Crystal; Symmetry; Case; Method; Result
NaBiTe2; R3m; (11-20) slab, 5.2 Å film; PBE0@PBE; computed energy gap 2.22 eV
SnSSe; P2_1/m; -; PBE+D3(BJ); mean atomic volume 24.1 Å3/atom